* AlAs (aluminium arsenide), -3% biaxial strain in the (001) plane, other dimensions held: DFT-PBEsol static relative permittivity 11.0; vs lab value: unstrained AlAs (F-43m): static permittivity 10.06 (300 K)